Calculated properties

According to PBE+D3(BJ), Hf₂ZrS₆ (space group No. 148) (+1% biaxial strain parallel to (0001)) has an E_strain of 2.078 meV atom⁻¹ and an average in-plane normal stress (+ tensile, − compressive) of 1.609 GPa.
According to GGA-PBE, Ti4Si3Ge (space group P2/m) (+0.5% biaxial strain in the (001) plane) has an average DOS within approximately ±0.2 eV of the Fermi level of 0.544 states/eV per atom, an E_strain of 0.164 meV atom⁻¹ and an average in-plane normal stress (+ tensile, − compressive) of 0.791 GPa.
At the GGA-PBEsol level, Ba2SrZr3O9 (space group Cmmm) (at 20 GPa) shows a lattice parameter a of 5.714 Å, a unit-cell parameter b of 17.11 Å, a unit cell dimension c of 4.035 Å, a mass per unit volume of 6.565 g cm⁻³, a mean nearest-neighbour (NN) spacing of 2.176 Å and a mean Zr-site bond distance (CN = 6) of 2.018 Å.
According to GGA-PBEsol, YNbMo₄ (space group No. 216) has an atomic volume of 17.9 Å^3/atom.